DFT results

amorphous InGaZnO4 (cooled at 270 K/ps), O atom (bonded to 2 In, 1 Ga and 1 Zn; 3.04 Å from the defect) at an O vacancy with one H 4.0 Å away (charge -1; as H on metal; the missing O was bonded to 2 In and 1 Ga; the metals nearest to the vacant site are Zn at 1.7 Å, In at 2.0 Å, In at 2.5 Å, Zn at 3.0 Å and Ga at 3.5 Å) | HSE06 on r2SCAN geometries (remark: such values missed their lab check; a learned potential made the glass; it may ionize in a larger cell; metals trap two of the electrons, and in HSE06 such forms are almost never as stable as charge +1) | quadrupole coupling C_Q of ¹⁷O: 1.68 MHz